| formula | symmetry | theory | surface energy γ [J/m²] |
|---|---|---|---|
| ZrNb3O6(3-1-21) | R-3 | r2SCAN | 1.2 |